Computed values

1. K<sub>2</sub>NaSb (F-43m): HSE length of lattice vector a 8.127 angstrom, mass per unit volume 2.759 g/cc, mean distance to the closest neighbouring atom 3.519 angstrom
2. BaCaNi (P2<sub>1</sub>/m), +2% uniaxial strain parallel to [100]: GGA-PBEsol average volume per atom 33 Å³ per atom
3. YGaAl2 (P4/mmm): r²SCAN length of lattice vector a 4.216 angstrom, c-axis length 4.284 angstrom, mass per unit volume 4.635 g/cc, mean distance to the closest neighbouring atom 2.981 angstrom
4. SrMgZrPt2 (I-4m2): r2SCAN+rVV10 (remark: doubtful: it includes the strain energy of another functional's geometry) formation enthalpy -0.9 eV atom⁻¹
5. Li<sub>2</sub>BaSe<sub>2</sub> (P-3m1): PBEsol+D3(BJ) formation enthalpy -1.6 eV atom⁻¹
6. KZrO<sub>3</sub> (C2/m): r2SCAN-L (remark: doubtful) reciprocal of the direction-averaged inverse hole effective mass 3.590 m0
7. Ba<sub>2</sub>HFCl<sub>2</sub> (P-4m2): SevenNet-l3i5+D3(BJ) (machine-learned potential) K<sub>0</sub> 39 GPa
8. TiNiZnIn (F-43m): HSE density of states N(E) averaged over approximately E<sub>F</sub> ± 0.2 eV 0.392 states/eV per atom, Fermi-surface average of v<sub>F</sub> 5.381 10⁵ m/s, polycrystalline shear modulus in the Voigt-Reuss-Hill approximation 44.50 GPa, E<sub>VRH</sub> 119.8 GPa, elastic modulus C<sub>11</sub> 157.8 GPa, elastic modulus C<sub>12</sub> 115.9 GPa
9. CaYAu<sub>2</sub>Ga<sub>4</sub> (Amm2): GGA-PBEsol K<sub>0</sub> 90 GPa
10. La3ZnCd2 (P4/mmm): HSE (remark: without LO-TO splitting) highest phonon wavenumber at q = 0 (without LO–TO splitting) 113 cm^-1
11. tin sesquisulfide (R-3m): rVV10 formation enthalpy -0.5 eV atom⁻¹ [lab value: Sn2S3 (orthorhombic, Pnma): formation enthalpy -263.6 kJ/mol (298 K)]
12. RuCu<sub>3</sub>Al<sub>4</sub> (Cmmm): HSE (remark: without LO-TO splitting) highest phonon wavenumber at q = 0 (without LO–TO splitting) 385 cm^-1